DFT results

compound	case	method	lower bound on the wavenumber of the unstable (imaginary) mode at the TS [cm-1]
GaN(101̄0) with coadsorbed OH (one on each surface Ga) and H (one on each surface N)	etch step *Ga + *OH + HF(g) + H2O(g) → *Ga-F + H2O(g) + H2O(g) (HF turning OH into H2O, with H2O as the proton's relay), A_cell = 0.99 nm²	r2SCAN+rVV10	520